First-principles data

- MgSnSSe (P2/m), at 9 GPa: PBEsol+D3(BJ)-ATM density of states within about 0.2 eV of the Fermi level 0.078 states/eV per atom
- CaTl2Se2O8 (R-3m), on the lattice of SrTl2Se2O8: SOGGA calculated band gap 3.3 eV
- As4Se2S3 (C2/c): r²SCAN+rVV10 (remark: doubtful) hole mass (harmonic mean over directions) 0.646 m_e
- Y5NiTe4 (I4/m): r2SCAN meta-GGA formation energy -1.3 eV per atom
- hexalithium uranate (R-3m), +1% uniaxial strain along [1-100]: DFT (PBEsol) lowest optical phonon at the zone centre (negative if imaginary) 20.77 cm⁻¹, mean electronic relative permittivity 3.209, long-wavelength refractive index (mean over directions) 1.791
- NiCoAl2 (P4/mmm): r2SCAN meta-GGA density of states within about 0.2 eV of the Fermi level 0.243 states/eV per atom, mean Fermi velocity 8.229 10⁵ m/s, spin polarisation near the Fermi level 30.57 %, largest spin moment on one atom 1.030 μB
- Cs2TlCrF6 (Fm-3m): HSEsol bulk modulus 41 GPa
- Zr2W2N3 (C2/m): DFT (PBEsol) volume 12 Å³ per atom